Relaxed structures from a DFT study of S on As's site at the As core of the Frank partial of vacancy type in GaAs (F-43m)

They can include metastable forms and reference structures, such as a clean host or a free molecule. Learned potentials proposed many of the starting structures, and made any amorphous part.

The defect in the dipole's cell (As307Ga308S, charge +1), relaxed in r2SCAN:
616
Lattice="21.3215 -21.2769 -1.8854 20.0624 21.2769 1.9412 0 0 16.0337" pbc="T T T"
Ga 26.285 -11.042 0.041
As 26.29 -8.585 0.04
Ga 28.536 -7.62 0.015
As 33.078 -7.462 0.044
Ga 14.815 -7.393 0.05
Ga 7.865 -6.645 0.039
As 21.711 -5.309 0.049
As 28.519 -5.21 0.028
As 14.848 -4.959 0.043
Ga 24.01 -4.543 0.042
As 7.916 -4.174 0.024
Ga 30.56 -3.882 0.039
Ga 10.28 -3.63 -0.047
Ga 3.355 -2.96 0.026
As 24.104 -2.11 0.036
Ga 29.544 -1.7 0.034
Ga 26.367 -1.225 0.022
Ga 12.725 -0.651 0.044
As 3.5 -0.474 0.037
As 37.714 -0.355 0.049
As 19.109 -18.343 0.09
Ga 21.495 -17.58 0.093
As 21.582 -15.117 0.074
Ga 23.937 -14.338 0.066
Ga 16.944 -14.103 0.076
As 23.968 -11.875 0.056
As 17.001 -11.638 0.067
Ga 19.346 -10.95 0.064
Ga 12.43 -10.407 0.073
As 19.38 -8.5 0.058
As 12.447 -7.951 0.082
Ga 21.701 -7.754 0.053
Ga 35.281 -6.261 0.059
Ga 17.194 -4.331 0.054
As 35.286 -3.736 0.054
Ga 37.645 -2.851 0.057
As 17.247 -1.911 0.07
Ga 19.563 -1.173 0.057
As 12.636 1.67 0.804
Ga 9.512 7.473 1.911
As 9.561 9.976 1.915
Ga 11.689 11.323 1.932
Ga 29.684 -10.631 2.024
As 29.761 -8.161 2.04
Ga 25.149 -7.767 2.045
Ga 31.896 -6.785 2.047
As 25.153 -5.317 2.043
Ga 27.412 -4.392 2.03
As 31.893 -4.274 2.044
As 4.508 -3.834 2.029
Ga 6.898 -3.168 2.027
As 27.73 -1.962 2.031
Ga 22.998 -1.248 2.044
As 7.181 -0.649 2.013
As 34.069 -0.306 2.041
Ga 4.815 0.316 2.013
Ga 31.876 0.991 2.029
As 22.99 1.178 2.038
Ga 25.298 1.952 2.03
Ga 18.534 2.093 2.049
As 4.968 2.817 2.003
As 32.157 3.474 2.02
Ga 7.361 3.622 2.006
Ga 34.541 4.029 2.022
As 25.3 4.359 2.02
As 18.536 4.523 2.032
Ga 27.646 4.926 2.018
Ga 20.826 5.305 2.021
As 7.351 6.179 1.965
As 34.651 6.516 2.011
As 27.723 7.359 2.003
As 14.023 7.636 1.971
As 20.843 7.743 1.992
Ga 30.102 7.862 2.006
Ga 23.159 8.48 1.996
Ga 16.29 8.564 1.975
As 30.124 10.32 1.996
As 23.187 10.923 1.982
As 16.293 11.012 1.961
Ga 25.527 11.603 1.987
Ga 18.604 11.857 1.969
As 25.563 14.051 1.975
As 18.634 14.315 1.959
Ga 20.976 15.1 1.966
As 21.046 17.561 1.958
As 22.685 -18.406 2.101
Ga 17.939 -17.492 2.093
As 25.113 -15.146 2.075
As 18.061 -15.013 2.08
Ga 20.421 -14.278 2.079
Ga 27.451 -14.289 2.06
As 20.479 -11.815 2.068
As 27.472 -11.788 2.054
As 13.547 -11.338 2.067
Ga 22.813 -11.045 2.061
Ga 15.899 -10.719 2.07
As 22.841 -8.588 2.055
As 15.924 -8.268 2.066
As 8.96 -7.569 2.05
Ga 18.27 -7.624 2.062
Ga 11.31 -6.97 2.057
As 18.297 -5.187 2.061
As 11.328 -4.484 2.057
Ga 20.611 -4.455 2.054
Ga 13.738 -4.128 2.054
Ga 34.063 -2.932 2.05
As 20.691 -2.018 2.051
As 13.711 -1.73 2.055
Ga 16.088 -1.084 2.065
Ga 38.955 0.455 2.05
As 16.269 1.309 2.074
Ga 13.98 5.229 2.059
S 11.679 4.556 2.22
As 12.759 1.486 3.339
As 10.786 6.938 3.89
As 19.973 20.877 3.947
As 12.449 -7.94 4.038
Ga 28.512 -7.586 4.039
As 28.507 -5.186 4.041
Ga 24.016 -4.546 4.05
Ga 30.56 -3.879 4.046
Ga 3.359 -2.956 4.025
As 24.107 -2.113 4.05
Ga 29.543 -1.698 4.016
Ga 19.565 -1.169 4.046
Ga 26.371 -1.231 4.046
As 3.509 -0.471 3.996
Ga 1.167 0.398 3.993
As 30.537 0.497 4.038
Ga 35.363 0.515 4.037
As 26.402 1.149 4.043
Ga 21.865 2.018 4.043
Ga 15.047 2.107 4.002
As 8.574 2.65 4.004
As 35.618 3.046 4.031
Ga 11.052 3.151 4.047
Ga 3.753 3.655 3.994
As 28.736 4.117 4.041
As 15.134 4.503 4.046
As 21.912 4.452 4.032
Ga 31.124 4.478 4.036
Ga 24.22 5.192 4.04
Ga 17.409 5.352 4.019
As 31.21 6.936 4.016
Ga 33.574 7.478 4.018
As 24.27 7.621 4
As 17.428 7.783 3.987
Ga 12.821 8.289 3.966
Ga 26.61 8.275 3.986
Ga 19.73 8.586 3.995
As 12.891 10.73 3.951
As 26.641 10.709 3.985
As 19.747 11.034 3.978
Ga 29.016 11.247 3.997
Ga 15.132 11.781 3.965
Ga 22.075 11.796 3.983
As 15.153 14.257 3.953
As 22.121 14.253 3.973
Ga 24.475 14.968 3.981
Ga 17.472 15.133 3.96
As 17.508 17.601 3.95
Ga 19.877 18.4 3.957
As 19.11 -18.343 4.101
Ga 21.497 -17.583 4.106
As 21.578 -15.12 4.087
Ga 23.931 -14.341 4.082
Ga 16.943 -14.109 4.081
As 23.961 -11.877 4.069
As 17.001 -11.643 4.072
Ga 19.346 -10.952 4.072
Ga 26.273 -11.038 4.059
Ga 12.436 -10.396 4.056
As 26.282 -8.58 4.054
As 19.382 -8.502 4.065
Ga 21.704 -7.757 4.06
Ga 14.814 -7.378 4.077
As 33.077 -7.443 4.058
Ga 7.858 -6.641 4.054
Ga 35.284 -6.25 4.067
As 21.715 -5.311 4.057
As 14.842 -4.94 4.082
Ga 17.192 -4.33 4.066
As 7.901 -4.166 4.054
As 35.286 -3.729 4.055
Ga 37.645 -2.846 4.065
As 17.251 -1.91 4.051
Ga 12.699 -0.793 4.111
As 37.714 -0.352 4.053
Ga 8.267 0.129 4.127
As 19.566 1.262 4.08
Ga 10.268 -3.649 4.161
As 10.351 -1.226 4.799
Ga 28.616 1.827 4.798
As 7.339 6.185 5.938
Ga 9.503 7.452 5.878
As 9.567 9.984 5.902
Ga 29.682 -10.621 6.028
As 29.761 -8.15 6.034
As 4.475 -3.846 6.037
As 27.751 -1.96 6.047
Ga 4.674 0.348 6.023
Ga 31.936 0.872 6.039
As 22.947 1.166 6.045
Ga 25.226 1.911 6.037
As 4.973 2.832 5.991
As 32.154 3.411 6.029
Ga 7.4 3.638 6.005
Ga 34.527 4.02 6.034
As 25.342 4.34 6.025
As 18.487 4.538 6.048
Ga 27.672 5.061 6.022
Ga 13.928 5.152 6.043
Ga 20.795 5.294 6.03
As 34.648 6.508 6.025
As 27.709 7.458 6.011
As 14.013 7.581 5.958
As 20.851 7.735 5.996
Ga 30.106 7.881 6.014
Ga 16.27 8.543 5.99
Ga 23.166 8.48 6.001
As 30.132 10.335 6.005
As 23.187 10.921 5.989
As 16.293 10.998 5.971
Ga 11.687 11.346 5.954
Ga 25.532 11.583 5.995
Ga 18.602 11.853 5.98
As 25.562 14.037 5.988
As 18.634 14.314 5.967
Ga 20.976 15.1 5.973
As 21.049 17.562 5.962
As 22.698 -18.405 6.111
Ga 17.937 -17.491 6.102
As 25.124 -15.145 6.088
As 18.058 -15.011 6.089
Ga 20.417 -14.277 6.088
Ga 27.471 -14.304 6.075
As 20.477 -11.814 6.078
As 27.477 -11.795 6.059
As 13.537 -11.318 6.074
Ga 22.81 -11.043 6.073
Ga 15.898 -10.734 6.076
As 22.841 -8.585 6.066
As 15.926 -8.289 6.069
Ga 25.148 -7.762 6.06
As 8.973 -7.576 6.056
Ga 18.269 -7.631 6.07
Ga 11.358 -7.096 6.069
Ga 31.892 -6.767 6.06
As 25.154 -5.313 6.056
As 18.295 -5.196 6.067
As 11.411 -4.667 6.07
Ga 20.608 -4.462 6.061
Ga 27.413 -4.387 6.053
As 31.89 -4.257 6.055
Ga 13.746 -4.017 6.084
Ga 6.841 -3.162 6.052
Ga 34.078 -2.942 6.061
As 20.666 -2.027 6.058
As 13.857 -1.57 6.114
Ga 22.978 -1.26 6.051
Ga 16.207 -1.038 6.068
As 6.934 -0.623 6.061
As 34.13 -0.334 6.051
Ga 38.964 0.453 6.059
As 16.057 1.367 6.107
Ga 18.39 2.111 6.063
As 12.004 3.683 6.205
As 10.381 -1.195 7.326
Ga 28.616 1.83 7.271
As 10.687 6.916 7.885
As 7.914 -4.171 8.038
Ga 10.278 -3.626 7.972
Ga 3.358 -2.954 8.042
Ga 26.371 -1.227 8.04
Ga 8.337 0.198 7.951
Ga 1.165 0.399 8.032
As 30.534 0.499 8.038
As 26.403 1.153 8.032
As 19.569 1.259 8.037
Ga 21.866 2.017 8.047
As 8.581 2.826 8.037
As 35.619 3.044 8.038
Ga 3.776 3.656 7.999
As 28.735 4.124 8.01
As 21.915 4.451 8.028
Ga 31.124 4.479 8.017
Ga 24.222 5.191 8.009
As 31.21 6.938 8.017
Ga 33.57 7.493 8.022
As 24.266 7.621 8.011
As 17.451 7.783 7.987
Ga 12.829 8.225 7.956
Ga 26.608 8.272 8.031
Ga 19.745 8.586 7.995
As 12.879 10.683 7.954
As 26.637 10.705 8.011
As 19.752 11.033 7.985
Ga 29.01 11.244 8.007
Ga 15.118 11.769 7.968
Ga 22.077 11.794 7.992
As 22.115 14.249 7.981
As 15.147 14.252 7.96
Ga 24.464 14.96 7.985
Ga 17.47 15.133 7.968
As 17.51 17.603 7.958
Ga 19.884 18.404 7.964
As 19.999 20.882 7.954
As 19.11 -18.343 8.107
Ga 21.497 -17.58 8.109
As 21.577 -15.118 8.093
Ga 23.93 -14.338 8.088
Ga 16.945 -14.104 8.093
As 23.963 -11.875 8.076
As 17.002 -11.639 8.084
Ga 19.347 -10.951 8.082
Ga 26.277 -11.037 8.066
Ga 12.429 -10.407 8.09
As 26.287 -8.581 8.063
As 19.381 -8.501 8.075
As 12.446 -7.951 8.098
Ga 21.702 -7.755 8.071
Ga 28.528 -7.606 8.062
Ga 14.815 -7.395 8.066
As 33.074 -7.447 8.065
Ga 7.865 -6.643 8.054
Ga 35.28 -6.255 8.078
As 21.714 -5.31 8.066
As 28.516 -5.2 8.054
As 14.85 -4.962 8.06
Ga 24.014 -4.544 8.06
Ga 17.195 -4.332 8.071
Ga 30.561 -3.878 8.066
As 35.285 -3.731 8.073
Ga 37.645 -2.849 8.075
As 24.108 -2.111 8.053
As 17.251 -1.912 8.085
Ga 29.544 -1.697 8.055
Ga 19.564 -1.173 8.072
Ga 12.701 -0.609 8.081
As 3.503 -0.467 8.05
As 37.715 -0.354 8.066
Ga 35.364 0.514 8.063
Ga 10.677 4.373 8.139
As 15.095 4.522 8.089
Ga 17.377 5.353 8.063
Ga 14.951 2.117 8.197
As 12.59 1.733 8.829
Ga 9.465 7.577 9.858
As 9.533 10.04 9.925
Ga 11.688 11.345 9.949
As 4.506 -3.835 10.045
Ga 6.895 -3.17 10.042
As 7.173 -0.654 10.027
Ga 4.814 0.318 10.031
Ga 31.876 0.992 10.047
Ga 25.298 1.953 10.046
As 4.97 2.82 10.023
As 32.157 3.474 10.037
Ga 7.369 3.615 10.03
Ga 34.542 4.029 10.04
As 25.298 4.36 10.034
As 18.535 4.525 10.041
Ga 27.644 4.926 10.033
Ga 20.825 5.305 10.032
As 7.353 6.19 9.973
As 34.651 6.516 10.028
As 27.722 7.36 10.021
As 14.093 7.665 9.952
As 20.846 7.743 10.011
Ga 30.101 7.862 10.023
Ga 23.161 8.48 10.014
Ga 16.341 8.59 9.984
As 30.123 10.319 10.013
As 23.188 10.923 10
As 16.311 11.03 9.975
Ga 25.528 11.603 10.004
Ga 18.618 11.869 9.985
As 25.563 14.052 9.992
As 18.641 14.324 9.975
Ga 20.981 15.106 9.983
As 21.049 17.566 9.974
As 22.684 -18.408 10.119
Ga 17.939 -17.492 10.11
As 25.114 -15.148 10.092
As 18.061 -15.013 10.098
Ga 20.42 -14.279 10.098
Ga 27.451 -14.289 10.069
As 20.478 -11.815 10.087
As 27.471 -11.788 10.073
As 13.547 -11.338 10.084
Ga 22.812 -11.045 10.082
Ga 15.899 -10.721 10.086
Ga 29.686 -10.634 10.069
As 22.84 -8.587 10.075
As 15.924 -8.27 10.081
As 29.767 -8.168 10.071
Ga 25.148 -7.766 10.069
As 8.959 -7.568 10.066
Ga 18.271 -7.625 10.079
Ga 11.309 -6.97 10.073
Ga 31.898 -6.782 10.074
As 25.153 -5.316 10.065
As 18.299 -5.188 10.076
As 11.326 -4.485 10.072
Ga 20.612 -4.455 10.07
Ga 27.411 -4.391 10.061
As 31.895 -4.273 10.069
Ga 13.734 -4.124 10.064
Ga 34.062 -2.931 10.071
As 20.694 -2.018 10.066
As 27.731 -1.96 10.056
As 13.713 -1.727 10.057
Ga 23 -1.248 10.06
Ga 16.09 -1.079 10.074
As 34.069 -0.306 10.059
Ga 38.955 0.454 10.068
As 22.99 1.179 10.053
As 16.258 1.314 10.069
Ga 18.526 2.096 10.06
Ga 13.988 5.272 10.119
As 11.561 4.768 10.54
As 12.743 1.505 11.326
As 10.848 6.877 11.722
Ga 12.896 8.278 11.937
Ga 3.356 -2.961 12.042
Ga 29.544 -1.699 12.039
As 3.506 -0.476 12.013
Ga 1.166 0.396 12.011
Ga 15.046 2.113 11.999
As 8.549 2.608 12.05
As 35.619 3.046 12.048
Ga 3.752 3.652 12.013
As 21.913 4.453 12.045
Ga 17.44 5.351 12.045
As 31.209 6.936 12.032
Ga 33.574 7.478 12.034
As 24.269 7.622 12.02
As 17.437 7.782 12.007
Ga 26.609 8.275 12.004
Ga 19.736 8.588 12.017
As 12.893 10.71 11.956
As 26.641 10.709 12.003
As 19.749 11.035 11.996
Ga 29.015 11.248 12.014
Ga 15.134 11.773 11.978
Ga 22.077 11.797 12.001
As 15.151 14.25 11.968
As 22.121 14.253 11.99
Ga 24.475 14.968 11.998
Ga 17.47 15.13 11.977
As 17.507 17.599 11.967
Ga 19.876 18.4 11.974
As 19.974 20.877 11.963
As 19.109 -18.345 12.118
Ga 21.495 -17.584 12.123
As 21.58 -15.12 12.105
Ga 23.935 -14.342 12.1
Ga 16.942 -14.109 12.099
As 23.962 -11.878 12.088
As 17 -11.643 12.089
Ga 19.345 -10.952 12.09
Ga 26.275 -11.041 12.079
Ga 12.436 -10.396 12.072
As 26.284 -8.583 12.075
As 19.38 -8.501 12.083
As 12.449 -7.941 12.054
Ga 21.701 -7.755 12.078
Ga 28.52 -7.598 12.068
As 33.079 -7.473 12.073
Ga 14.815 -7.379 12.09
Ga 7.859 -6.64 12.071
Ga 35.279 -6.264 12.083
As 21.713 -5.311 12.074
As 28.511 -5.196 12.069
As 14.844 -4.942 12.089
Ga 24.013 -4.544 12.069
Ga 17.193 -4.329 12.079
As 7.902 -4.165 12.071
Ga 30.559 -3.879 12.07
As 35.285 -3.737 12.071
Ga 37.643 -2.851 12.082
As 24.105 -2.111 12.068
As 17.253 -1.909 12.06
Ga 19.566 -1.168 12.059
Ga 26.369 -1.228 12.064
Ga 12.703 -0.789 12.099
As 37.713 -0.355 12.07
As 30.536 0.497 12.055
Ga 35.363 0.515 12.054
As 26.4 1.151 12.061
As 19.563 1.263 12.09
Ga 21.863 2.02 12.057
As 28.735 4.117 12.057
As 15.178 4.505 12.066
Ga 31.123 4.478 12.053
Ga 24.22 5.192 12.055
Ga 10.271 -3.648 12.177
Ga 8.246 0.103 12.151
Ga 11.017 3.072 12.205
As 10.355 -1.225 12.808
Ga 28.615 1.827 12.814
As 7.342 6.145 13.934
Ga 9.556 7.307 13.86
As 9.608 9.857 13.883
Ga 29.729 -10.701 14.013
As 29.784 -8.212 14.047
Ga 4.668 0.336 14.043
As 4.959 2.819 14.016
As 32.153 3.411 14.045
Ga 7.38 3.603 14.027
As 25.341 4.342 14.042
Ga 27.671 5.061 14.039
As 34.647 6.508 14.042
As 13.986 7.515 13.97
As 27.709 7.457 14.028
As 20.85 7.735 14.02
Ga 30.105 7.882 14.03
Ga 16.246 8.512 14.003
Ga 23.164 8.481 14.022
As 30.132 10.335 14.021
As 23.187 10.922 14.008
As 16.28 10.975 13.987
Ga 11.69 11.306 13.961
Ga 25.532 11.583 14.013
Ga 18.591 11.842 13.996
As 25.562 14.037 14.004
As 18.628 14.304 13.984
Ga 20.971 15.095 13.99
As 21.045 17.558 13.979
As 22.693 -18.407 14.129
Ga 17.936 -17.491 14.118
As 25.137 -15.149 14.101
As 18.058 -15.011 14.106
Ga 20.417 -14.278 14.105
Ga 27.493 -14.312 14.085
As 20.476 -11.814 14.095
As 27.491 -11.809 14.071
As 13.536 -11.318 14.091
Ga 22.809 -11.043 14.09
Ga 15.897 -10.732 14.093
As 22.839 -8.585 14.083
As 15.925 -8.287 14.085
Ga 25.146 -7.763 14.076
As 8.973 -7.576 14.073
Ga 18.268 -7.629 14.087
Ga 11.358 -7.099 14.085
Ga 31.896 -6.789 14.069
As 25.153 -5.313 14.073
As 18.293 -5.194 14.083
As 11.412 -4.67 14.084
Ga 20.605 -4.46 14.077
Ga 27.411 -4.385 14.069
As 31.895 -4.274 14.072
Ga 13.748 -4.025 14.09
As 4.471 -3.852 14.054
Ga 6.838 -3.173 14.074
Ga 34.077 -2.95 14.076
As 20.663 -2.026 14.074
As 27.747 -1.957 14.065
As 13.864 -1.58 14.102
Ga 22.974 -1.258 14.068
Ga 16.212 -1.043 14.079
As 6.928 -0.64 14.091
As 34.129 -0.337 14.067
Ga 38.962 0.451 14.075
Ga 31.935 0.871 14.056
As 22.944 1.168 14.06
As 16.06 1.362 14.109
Ga 25.223 1.913 14.053
Ga 18.393 2.108 14.076
Ga 34.527 4.02 14.05
As 18.51 4.534 14.07
Ga 13.919 5.064 14.056
Ga 20.811 5.294 14.051
As 12.127 3.407 14.324
As 10.391 -1.201 15.335
Ga 28.615 1.829 15.288
As 10.697 6.809 15.926
Ga 8.347 0.189 15.968
Ga 1.163 0.397 16.049
As 26.401 1.155 16.048
Ga 3.767 3.652 16.019
As 28.735 4.123 16.027
Ga 31.124 4.479 16.034
Ga 24.226 5.191 16.03
As 31.21 6.937 16.033
Ga 33.57 7.493 16.039
As 24.268 7.62 16.03
As 17.428 7.779 16.012
Ga 12.818 8.176 15.973
Ga 26.609 8.272 16.049
Ga 19.729 8.583 16.015
As 12.872 10.645 15.968
As 26.638 10.705 16.028
As 19.745 11.029 16.002
Ga 29.01 11.244 16.024
Ga 15.108 11.751 15.984
Ga 22.072 11.79 16.009
As 15.143 14.238 15.976
As 22.11 14.244 15.998
Ga 24.46 14.955 16.002
Ga 17.465 15.125 15.985
As 17.507 17.597 15.975
Ga 19.881 18.4 15.981
As 19.997 20.878 15.971
As 30.534 0.498 16.054
Ga 35.363 0.512 16.078
As 19.568 1.258 16.054
Ga 21.867 2.016 16.064
As 8.589 2.819 16.059
As 35.618 3.043 16.055
Ga 10.737 4.276 16.074
As 15.128 4.499 16.094
As 21.92 4.45 16.052
Ga 17.399 5.35 16.081
Ga 14.981 2.09 16.218
